[PBEsol] HfNbNiSi2 (space group C2/m): energy of formation = -0.86 eV per atom
[PBEsol] Ca₂Cu₃Zn (space group Fmmm), neutral Zn antisite on the Cu site (site 1 of 2), 36-atom simulation cell, with respect to the elemental phases: defect formation energy = -0.27 eV
[PBEsol] Nb₂WMo₄ (space group R3m), Ta substituting for Nb (site 1 of 2), site fraction 1/8: density of states within about 0.4 eV of the Fermi level = 0.508 states/eV per atom
[LDA] K2LiAgTiS4 (space group P1): volume = 22.2 Å³ per atom